derived from AMSET without the carriers' screening of phonons (r2SCAN's bands fitted to HSE06's, with spin-orbit coupling), and from the phonons' Boltzmann equation (r2SCAN+rVV10) predicts that Se8S in P1, no. 1 (temperature: 300) has a peak figure of merit with holes at 600 K for the lattice scaled from 300 K of 1.30.

r²SCAN predicts that the (111) surface of PrWN3 in Pna2_1, no. 33 has a surface energy of 1.54 J/m².

r²SCAN gives MgCu3H in Pm-3m, no. 221 an energy of formation of 0.08 eV per atom.

r2SCAN+U predicts that orthorhombic perovskite CaVO3 has a volume of 10.8 Å³ per atom.

r²SCAN gives Ta12C7N in P1 a volume of 12.7 Å³ per atom.

r²SCAN predicts that the (1-10) surface of TiSnF6 in P1, no. 1 has a surface energy of 0.10 J/m².

PBEsol predicts that Cu2Ta4O11 in C2/c has a density of 8.21 g/cm³ and an energy above competing phases of 32 meV/atom.

r2SCAN+rVV10 predicts that HgGeSe3 in C222_1, no. 20 has an energy of formation of -0.27 eV per atom.

optB86b-vdW predicts that BS in P2/m has a density of 2.48 g/cm³ and an energy above competing phases of 31 meV/atom.

r2SCAN+rVV10 gives TaOBr3 in P21/m an energy of formation of -1.60 eV per atom.

r2SCAN+rVV10 predicts that Si3O6S in Cm, no. 8 (no spin) has a calculated band gap of 1.55 eV.

HSE06 predicts that KMgHF2 in Pmma, no. 51 has a calculated least direct gap of 6.16 eV.

HSE06 gives Ga5P3Se3 in Pmc21 a calculated band gap of 2.12 eV.

r²SCAN predicts that Be3MoN4 in P-43m has a bulk modulus of 197 GPa.

HSE06 gives Ca9FeO10 in C2/m, no. 12 a density of 3.57 g/cm³.

B3LYP predicts that NaAl(CN2)2 in Pbcn, no. 60 has a calculated least direct gap of 5.33 eV, a density of 2.42 g/cm³ and an energy above competing phases of 27 meV/atom.

HSE06, on the structure from r2SCAN+U predicts that Cu2V2O7 in P-1 has an electronic permittivity of 4.41.

r²SCAN predicts that ZrMo8O26 in P-1, no. 2 has an electronic permittivity of 5.41.

r²SCAN gives LuSc2Ir3 in Cmmm, no. 65 (no spin) a bulk modulus of 173 GPa.

r²SCAN predicts that NiSc4N3 in P4/mmm has a volume of 12.7 Å³ per atom.

r²SCAN gives LiCu5AgBe3 in P4mm a shear modulus of 50 GPa and a Young's modulus of 130 GPa.

r²SCAN predicts that In7As5S3 in R3m, no. 160 (temperature: 300, grain: 50) has a lattice thermal conductivity in its best direction at 300 K by the Boltzmann equation in r2SCAN of 9.28 W/(m K), a mean lattice thermal conductivity with one isotope of each element at 300 K by the Boltzmann equation in r2SCAN of 8.86 W/(m K), a share of the heat-carrying phonons' scattering that is by four-phonon collisions at 300 K by the Boltzmann equation in r2SCAN of 13.9 %, a free path beyond which half of the heat is carried at 300 K by the Boltzmann equation in r2SCAN of 209.4 nm, a lattice thermal conductivity along a at 300 K by the Boltzmann equation in r2SCAN of 8.63 W/(m K) and a lattice thermal conductivity along b at 300 K by the Boltzmann equation in r2SCAN of 8.63 W/(m K).

r²SCAN gives CoAl4Si in I4/mcm, no. 140 a net moment of 0.00 μB per atom.

r²SCAN predicts that YPd3Se4 in Pm-3n, no. 223 has a share of the positive part of the expansion at 300 K that modes with a negative Grüneisen parameter cancel, by r2SCAN of 15 %, a mean linear thermal expansion at 300 K in the full quasi-harmonic approximation by r2SCAN of 8.8 10⁻⁶/K and an estimated high-temperature thermal pressure coefficient by r2SCAN of 2.43 MPa/K.